Simulation summary

The (111) surface plane of NaHgIn (space group Pnma, No. 62) was studied in r2SCAN meta-GGA, where its surface energy γ equals 0.5 J/m².

Within r2SCAN meta-GGA, the (112) surface plane of Ni5B3 (space group I4/mcm, No. 140) (spin-unpolarized) is found to have a surface energy γ of 2.3 J/m².

Within DFT (PBEsol), the (112) surface plane of Pd3AgBi (space group P21/m, No. 11) is found to have a surface energy γ of 1.1 J/m².

The (110) surface plane of NaAlP2S6 (space group Fdd2, No. 43) was studied in r2SCAN meta-GGA, where its surface energy γ equals 0.2 J/m².

The (10-10) surface plane of KCuTe (space group P63/mmc, No. 194) was studied in r2SCAN meta-GGA, where its surface energy γ equals 0.4 J/m².

The (011) surface plane of Ti4ON (space group P2/m, No. 10) was studied in r2SCAN meta-GGA, where its surface energy γ equals 2.3 J/m².

Within r2SCAN meta-GGA, the (01-12) surface plane of BiMg2FeO6 (space group R3, No. 146) is found to have a surface energy γ of 0.9 J/m².

The (001) surface plane of CaAgZn (space group C2/m, No. 12) was studied in r2SCAN meta-GGA, where its surface energy γ equals 0.7 J/m².

The (10-11) surface plane of Zr9Mo4Co (space group P63/mmc, No. 194) (spin-unpolarized) was studied in r2SCAN meta-GGA, where its surface energy γ equals 2.1 J/m².

The (111) surface of MgIn5O8 (space group F-43m) was studied in r2SCAN meta-GGA, where its surface energy γ equals 0.8 J/m².

The (31-2) surface plane of K4SnO4 (space group P-1, No. 2) was studied in r2SCAN meta-GGA, where its surface energy γ equals 0.4 J/m².

The (21-30) surface of BaPd3Au2 (space group P6/mmm) was studied in r2SCAN meta-GGA, where its surface energy γ equals 1.1 J/m².

The (01-18) surface of CdAlSbS (space group R3m) was studied in r²SCAN+rVV10, where its surface energy γ equals 0.7 J/m².

The (0001) surface of Sc3SnN2 (space group P63/mmc) was studied in r2SCAN meta-GGA, where its surface energy γ equals 2.0 J/m².

The (101) surface plane of TiWB3 (space group Cmcm, No. 63) was studied in r2SCAN meta-GGA, where its surface energy γ equals 2.9 J/m².

Within r2SCAN meta-GGA, the (102) surface plane of TbFeB (space group Pnma, No. 62) is found to have a surface energy γ of 1.5 J/m².

The (010) surface plane of Y3Rh3Ga8 (space group Immm, No. 71) was studied in r2SCAN meta-GGA, where its surface energy γ equals 1.4 J/m².

The (011) surface plane of SrLaMgSbO6 (space group Pc, No. 7) was studied in r2SCAN meta-GGA, where its surface energy γ equals 1.5 J/m².

Within r2SCAN meta-GGA, the (11-20) surface of Sc6MnBi2 (space group P-62m) is found to have a surface energy γ of 1.0 J/m².

Within r2SCAN meta-GGA, the (100) surface of Dy3MgIn (space group Cmcm) is found to have a surface energy γ of 1.0 J/m².

The (131) surface of LiLa4GaO8 (space group Cmmm) was studied in r2SCAN meta-GGA, where its surface energy γ equals 0.8 J/m².

Within r2SCAN meta-GGA, the (110) surface of BiNb2O6F (space group Imma) (remark: perhaps lowered by a distortion) is found to have a surface energy γ of 0.6 J/m².

The (021) surface of monoclinic Cu2SiS3 (space group Cc) was studied in r²SCAN+rVV10 (remark: may be polar), where its surface energy γ equals 0.7 J/m².

Within r2SCAN meta-GGA, the (110) surface plane of Rb4HfO4 (space group P-1, No. 2) is found to have a surface energy γ of 0.3 J/m².

Within r2SCAN meta-GGA, the (21-30) surface plane of LaAu2Zn3 (space group P6/mmm, No. 191) is found to have a surface energy γ of 1.1 J/m².

The (001) surface plane of Li4Ta3TeO12 (space group P1, No. 1) was studied in r2SCAN meta-GGA, where its surface energy γ equals 0.6 J/m².

Within r2SCAN meta-GGA, the (11-20) surface plane of Ca2Co12P7 (space group P-6, No. 174) is found to have a surface energy γ of 1.9 J/m².

Within r2SCAN meta-GGA, the (40-3) surface plane of SrMg3SnN4 (space group Cm, No. 8) (remark: may be polar) is found to have a surface energy γ of 1.3 J/m².

Within r2SCAN meta-GGA, the (110) surface plane of HfTi2N (space group Cmmm, No. 65) is found to have a surface energy γ of 2.5 J/m².

Within r²SCAN+rVV10, the (114) surface plane of CuCdAuSiTe4 (space group I-4, No. 82) (remark: may be polar) is found to have a surface energy γ of 0.5 J/m².

The (20-1) surface plane of Zr2Ni6Cu (space group C2/m, No. 12) (spin-unpolarized) was studied in r2SCAN meta-GGA, where its surface energy γ equals 2.2 J/m².

The (110) surface plane of CuMg2GaS4 (space group Pmn21, No. 31) was studied in r2SCAN meta-GGA, where its surface energy γ equals 0.5 J/m².